Simulation summary

At the DFT-r2SCAN level, a freestanding nanowire (growth direction [110], diameter 1.65 nm) of tungsten disilicide (I4/mmm, #139) (72-atom W$_{24}$Si$_{48}$ repeat unit) (remark: magnetic here, unlike the bulk, perhaps spuriously; functionals differ widely on its moments; its moments gain little, and may vanish with more k-points) shows a DOS at E$_F$ of 0.397 states/(eV atom).
At the r2SCAN + harmonic transition-state theory level, F migration by the interstitial mechanism in TiSi2 (Cmcm) (in the fastest direction, along [001], under 1 bar each of HF and H2, as if the solution stayed dilute and no compound formed) (remark: not checked against measurements) shows a log₁₀[Φ/(atoms m⁻¹ s⁻¹)] at 100 °C of -30.4, a log₁₀[Φ/(atoms m⁻¹ s⁻¹)] at 400 °C of -9.0 and a log₁₀[Φ/(atoms m⁻¹ s⁻¹)] at 800 °C of 0.9.
At the DFT-r2SCAN level, B-doped Si (Fd-3m, 3.9×10²⁰ cm⁻³, 0.781 at.% substitutional B) (host at its undoped r2SCAN lattice constants, with an ordered array of neutral impurities) shows a mean Δa/a$_0$ (free cell) of -0.229 % and a doping-induced linear strain coefficient β (ε = βN) of -5.92 Å3.
According to PBEsol on HSE06 geometries, a Si dangling bond (backed by two N and one O) with added F (charge 0; 2.4 Å into the amorphous Si4O5N2 from the interface; nearest its centre are F at 0.8 Å, Si at 0.8 Å and O at 1.9 Å) in a stack of Si$_4$O$_5$N$_2$/Si(001) (remark: atoms' shifts narrowly missed their lab check; one small model of the interface) has an initial-state contribution to the defect-induced Si 2p binding-energy shift of an atom 0.8 Å from the defect's center of 0.63 eV, an initial-state contribution to the defect-induced O 1s binding-energy shift of an atom 1.9 Å from the defect's center of 0.07 eV, an average initial-state N 1s BE shift due to the defect for 2 atoms 2.1 Å from its center of 0.10 eV, an initial-state contribution to the defect-induced O 1s binding-energy shift of an atom 2.7 Å from the defect's center of -0.06 eV, an initial-state contribution to the defect-induced Si 2p binding-energy shift of an atom 2.9 Å from the defect's center of 0.02 eV and an initial-state contribution to the defect-induced Si 2p binding-energy shift of an atom 3.0 Å from the defect's center of 0.03 eV.
According to HISS, a bromine-for-oxygen substitution in baddeleyite-type hafnia (at the O site with 3 Hf neighbors (average distance 2.08 Å), spin moment 0 μB in the +3 charge state and 1 μB in the +2 charge state) (remark: it has rearranged away from the named sites; one charge is never the lowest (negative U); this method missed its lab check) has an ε(3+/2+) − E$_v$ of 1.60 eV and an E$_c$ − ε(3+/2+) of 4.97 eV.
At the PBE0-D3(BJ)/SMD//B3LYP-D4 level, Sc-N bond breaking by acid hydrolysis (H$_3$O⁺, aqueous) in the Sc(OH)$_2$(H$_2$O)-NHSc(OH)$_2$(H$_2$O) cluster model of ScN (reactants plus 3 explicit H2O, etchant conc. 1 M, hydrolysis route) (remark: this method missed its lab check; includes the metal's uptake of water; the metal may hold too few waters; forms with a further bridge, which can be much lower, were left out) shows a relative Gibbs energy of the pre-reactive complex (25 °C, separated reactants as zero) of -91.1 kJ mol⁻¹, a Gibbs energy of the transition state relative to the separated reactants (Sc-N breaks and H transfer, 25 °C) of -38.8 kJ/mol and a ΔG of the product complex vs. separated reactants (25 °C) of -138.1 kJ mol⁻¹.
At the r2SCAN+rVV10 level, InMe3 adsorbed on bare CoSi2(111), ending in a Si-Co-Si trilayer (not dissociated, surface concentration 0.91E14 cm-2) (remark: not checked against measurements; at best metastable, as a reacted form is lower in r2SCAN+rVV10) shows an adsorption energy (negative if bound) of -0.87 eV.
According to LAK on r2SCAN geometries, a Ga atom (neighbours O at 1.83, 1.84 and 1.86 Å; nearest metal Zn at 2.81 Å; 1.77 Å from the defect) with the most spin in its sphere at an O vacancy (charge +1; the missing O was bonded to 2 Ga and 1 Zn; nearest metals Zn at 1.8 Å, Ga at 1.8 Å, Ga at 2.3 Å, Zn at 3.5 Å and In at 3.6 Å) in amorphous In-Ga-Zn oxide (In:Ga:Zn = 1:4:1) (remark: not checked against measurements; a learned potential made the glass; the isotropic part lacks core polarization; this form is never the stable one in HSE06) has an isotropic hyperfine parameter for ⁶⁹Ga of 1820 MHz, a ⁶⁹Ga principal hyperfine coupling (smallest in magnitude) of 1742 MHz, a ⁶⁹Ga hyperfine principal value (intermediate in magnitude) of 1745 MHz and a ⁶⁹Ga hyperfine principal value (largest in magnitude) of 1973 MHz.
At the r2SCAN+rVV10 level, a neutral In atom on Si's site in clean silicon(001)-2×1 with its top two layers of germanium (2.36 nm² simulation cell) shows a mean length of the In atom's bonds to the host (in the third atomic layer (between the dimer rows)) of 2.56 Å, a mean length of the In atom's bonds to the host (in the fourth atomic layer (between the dimer rows)) of 2.55 Å, an average In–host bond length for In in the sixth atomic layer of 2.53 Å and a mean length of the In atom's bonds to the host (in the ninth atomic layer) of 2.53 Å.
At the ωB97M-V//r2SCAN+rVV10 with a CCSD(T) cluster correction level, the reaction N-H* + SiMe3(NEt2) → N-SiMe3* + HNEt2 (first ligand exchange) on β-Si3N4(0001) with 6.0 NH2 and 6.0 NH per nm² (1.50 nm² cell) (remark: r2SCAN+rVV10 missed its lab check on barriers; a higher saddle may lie on the way) shows an energy barrier measured from the adsorbed state of 1.85 eV and an E$_{TS}$ − E(separated reactants) of 1.17 eV.
At the DFT-r2SCAN level, Mg2Ir5GaB2 (P4/mbm) (r2SCAN structure) shows a v$_F$ (Fermi-surface average) of 7.29 ×10⁵ m/s.
At the r2SCAN+rVV10 level, a single Nb adatom on Ru(0001) (unreacted with the surface) (remark: this method missed its lab check) shows a binding energy relative to the free atom (positive = bound) of 6.86 eV.
At the r2SCAN on r2SCAN+rVV10 geometries level, a Pca2_1 HfO$_2$ (001) slab in vacuum (6 cation layers) (polar c axis, 1×2 cell, 2 OH⁻ on the P+ face and 2 H⁺ on the P− face, 1 Be_Hf + 1 V_O per 52 Å² cell, Be in the outermost cation layer of the P− face) (remark: not checked against measurements; includes a lasting rearrangement of the host) shows a solution energy (taking up wurtzite BeO and giving off monoclinic HfO2) of -0.045 eV per Be.
According to r2SCAN+rVV10, the reaction Si-N + NH3 → Si-NH2 + H-N of one molecule with one Si-N bond in hydrogenated amorphous SiCN with 21 atomic percent hydrogen (simulated as Si$_{46}$N$_{32}$C$_{26}$H$_{28}$) (at one 1.79 Å bond picked for a low transition state and for a low product, with the attacked Si bonded to 1 H and 3 N, and the leaving N to 3 Si at angles of 89° and 120° to the bond, in the product) (remark: the glass is a bond-switching model; the molecule falls apart with next to no barrier) has a net atomic charge on the attacked Si (Bader) of 3.01 e, a q$_{Bader}$(leaving N) of -2.00 e, a Bader charge of the molecule-derived N of -1.61 e and a net atomic charge of the transferred H from Bader analysis of 0.44 e.
At the r2SCAN+rVV10 level, the reaction SiH4(g) + Cl* → H* + SiH3Cl(g) (exchange with a surface group; the two bonds swap partners) at a surface Si atom on Cl-covered Si(001)-2×1 (2.36 nm² cell) (remark: not checked against measurements; includes a rearrangement after desorption) shows an energy required to desorb the gaseous product of -0.08 eV.
According to DFT-PBEsol, random vacancies on the Hf sublattice of Al$_3$Hf (I4/mmm, #139) (D0_22 phase, defects on 25% of Hf sites, or 6.2 per 100 total sites) has a DOS at E$_F$ of 0.38 states/(eV atom).
According to RPBE//rev-vdW-DF2, atomic H adsorbed on Si-terminated ZrSi2(021) (axes c < a < b) (remark: the same calculation in rev-vdW-DF2 missed its lab check) has a formation energy relative to H$_2$(g) of -0.43 eV.
At the r2SCAN+rVV10 level, a wurtzite-type ZnO(0001) capacitor with Si-terminated CoSi$_2$(111) electrodes at zero bias (8 cation planes thick, fluorite-type CoSi2 strained to fit the film, abrupt single-domain model, at the interface that the polarization points away from) (remark: not checked against measurements; an electrode reconstructed) shows a d$_{int}$ (last cation plane of the film to first plane of the electrode) of 2.42 Å, a first-layer buckling of the electrode of 0.02 Å, a Bader charge per unit area of the electrode half nearer the interface of 5.62 e/nm², an average net charge on the film's outermost oxygen atoms from Bader analysis of -1.38 e and a Δz$_{max}$ of the film's O beyond its outermost cations of 0.75 Å.
According to ωB97M-V/SMD//B3LYP-D4, H$_3$O⁺-assisted cleavage of the Si–N bond by HF in water for the Si(CH$_3$)$_3$-NHSiH$_3$ cluster model of SiCN (1 M pre-complexed etchant, +3 explicit H2O, direct reaction, no adduct formed) (remark: this method missed its lab check) has a relative Gibbs energy of the pre-reactive complex (25 °C, separated reactants as zero) of -8.4 kJ mol⁻¹, a Gibbs free energy of the transition state (Si–F formation, Si–N cleavage and H transfer) relative to the separated reactants at 25 °C of 18.9 kJ mol⁻¹ and a ΔG of the product complex vs. separated reactants (25 °C) of -67.2 kJ mol⁻¹.
At the DD-PBE0 on HSE06 geometries level, O on C's site next to P on Si's site in 4H-SiC (P63mc) (4H polytype, charge +2, spin 1/2, on the hexagonal site of C and the quasi-cubic site of Si, about Cs symmetry, nucleus: C with 4 Si at 1.87 to 1.90 Å, 4.57 Å from the atom with the most spin, mean of 2 alike) shows a ¹³C isotropic hyperfine parameter a$_{iso}$ of 12.9 MHz, a b(¹³C) (where A∥ = a + 2b) of 1.75 MHz and a net spin within the atom's Voronoi cell of 0.017 electrons.
According to r2SCAN+rVV10, coherently strained Os on Al(110) (remark: this method missed its lab check on wetting; the first layer mixes with or tears the substrate; a form with a torn or sheared substrate is lower) has a formation energy per atom of monolayer 3 relative to the unstrained bulk metal of 0.48 eV and an energy to add 2 monolayers together from the unstrained bulk metal, per cell with one atom in each of 1.44 eV.
According to rev-vdW-DF2//r2SCAN+rVV10, the reaction Ga(OCH3)* + F* + Si(CH3)3(OCH3)(g) → Ga(OCH3)2* + SiF(CH3)3(g) at a top Ga atom (originally bonded to 3 F and 2 O) on fluorinated β-Ga2O3(010), with 11.6 F per nm² (1.37 nm² cell) (remark: not checked against measurements; the surface is metastable, as it has a lower form) has an energy of reaction for ligand uptake of -0.61 eV.
According to binary-encounter-Bethe (BEB) theory on Hartree-Fock orbitals with an ωB97M-V threshold, gaseous MoCpCl (name: chloro(cyclopentadienyl)molybdenum) (remark: not checked against measurements; Hartree-Fock's electronic state may differ from DFT's) has a total electron impact ionisation cross-section at 8 eV of 0.152 Å², a total electron impact ionisation cross-section at 10 eV of 0.542 Å², a total electron impact ionisation cross-section at 12 eV of 1.59 Å², a total electron impact ionisation cross-section at 15 eV of 3.86 Å², a total electron impact ionisation cross-section at 20 eV of 7.92 Å² and a total electron impact ionisation cross-section at 30 eV of 13.5 Å².
According to DD-PBE0, Cl on O's site in amorphous In-Ga-Zn oxide (In:Ga:Zn = 2:1:1) (at an O site originally bonded to Zn at 1.99 Å, Zn at 2.02 Å, In at 2.15 Å, In at 2.17 Å, Fermi level at the conduction band minimum, against ½Cl2 and ½O2) (remark: a learned potential made the glass; not checked against measurements; one site in one model; includes a lasting rearrangement of the glass) has a formation energy in charge state -1 of 2.26 eV.